Task: estimate the DFT-HSE06 result for Cs3CuSiPoTe3 (space group P2_12_12_1, No. 19).
Answer: magnetic moment 0.00 μB per atom

Q: What does DFT-r2SCAN give for Hf3ZrN4 (space group P63/mmc)?
A: The magnetic moment is 0.00 μB per atom.

Task: estimate the DFT-PBEsol result for BaFeN3 (space group Cmcm) (remark: the magnetic order is undecided).
Answer: magnetic moment 0.00 μB per atom

Task: estimate the r2SCAN+U result for Ag2BiNi2V2O8(AsO4) (space group I4_1/acd, No. 142).
Answer: magnetic moment 0.00 μB per atom

Task: estimate the r2SCAN+U result for Ra2U2O7 (space group Imma, No. 74).
Answer: magnetic moment 0.00 μB per atom

Task: estimate the HSEsol result for MgTe2 (space group Pnnm).
Answer: magnetic moment 0.00 μB per atom

Q: What does DFT-r2SCAN give for LaFe3IrSb12 (space group R-3)?
A: The magnetic moment is 0.00 μB per atom.

Task: estimate the HSE06+D3 result for Sn2GeSi (space group I-42d, No. 122).
Answer: magnetic moment 0.00 μB per atom

Q: What does DFT-r2SCAN give for CaGeP2S6 (space group P1, No. 1)?
A: The magnetic moment is 0.00 μB per atom.

Q: What does r2SCAN+U give for BaPb3Fe2Nb2O12 (space group P4_2nm, No. 102)?
A: The magnetic moment is 0.00 μB per atom.

Q: What does r2SCAN+rVV10 give for α-magnesium silver antimonide?
A: The magnetic moment is 0.00 μB per atom.

Task: estimate the r2SCAN+U result for Cs2HfMo3O12 (space group R32, No. 155).
Answer: magnetic moment 0.00 μB per atom

Q: What does DFT-r2SCAN give for K2GeH2 (space group P-1, No. 2)?
A: The magnetic moment is 0.00 μB per atom.

Q: What does DFT-r2SCAN give for ZnInSbTe (space group Pca2_1, No. 29)?
A: The magnetic moment is 0.00 μB per atom.

Q: What does DFT-r2SCAN give for NaNi4O5 (space group C2/m, No. 12)?
A: The magnetic moment is 0.00 μB per atom.

Q: What does r2SCAN+U give for TaVO5 (space group P2_1/c, No. 14)?
A: The magnetic moment is 0.00 μB per atom.